First-principles data

[HSE] diamond cubic Si, interstitial Y, charge +1, spin 1, about C3v symmetry, nucleus: Si with 4 Si at 2.35 to 2.36 Å, 5.99 Å from the atom with the most spin, mean of 3 alike (remark: the ground state is unsure; the isotropic part lacks core polarization): principal ²⁹Si hyperfine value (smallest in size) = -9.99 MHz, principal ²⁹Si hyperfine value (middle in size) = -10.1 MHz, principal ²⁹Si hyperfine value (largest in size) = -10.6 MHz